| formula | system | theory | remark | result |
|---|---|---|---|---|
| α-cristobalite SiO₂(101) with a single-silanol density of 4.9 nm⁻² | band of the Hf-N stretch of N bonded to two C and Hf (mixed with the skeletal bend at N bonded to two C and Hf; rock of CH3 bonded to N; 2 modes per cell) at the reacting site after the step Ge-O-H* + Hf(NMe2)4 → Ge-O-Hf(NMe2)3* + HNMe2 (earlier: GeCl4 binds at O-H and loses Cl as HCl, then H2O replaces the grafted group's Cl with OH, releasing HCl (three times)), 1.6 nm² cell | rev-vdW-DF2 | not checked against measurements; the product may have lower forms | infrared intensity (per cell, field normal to the surface) 7.8 km/mol |
| F-covered monoclinic HfO₂(-111), 18.3 F atoms/nm² | ligand transfer F* + SnCl4 → Cl* + SnFCl3, which hands Cl to a top Hf atom (originally bonded to 5 F and 3 O), 1.31 nm² cell | r2SCAN+rVV10 | not checked against measurements; the starting site has a lower form; the surface is metastable, as it has a lower form | adsorption energy before reaction (negative if bound) -0.56 eV; reaction energy (from the separated reactants to the separated products) 0.75 eV; reaction energy (from the separated reactants to the adsorbed products, before desorption) -0.51 eV; desorption energy of the gaseous product 1.26 eV |
| bare GaAs(110) | O atom (bonded to C and Al, and to Ga of the surface) of intact adsorbed AlMe2(OiPr), coverage 0.74 per nm² | HSE06 ΔSCF on r2SCAN+rVV10 geometries | its lab check passed, but had no case like this | core-level O 1s binding energy (from the vacuum level of the adsorbate-free surface, calibrated to one measured line) 536.55 eV |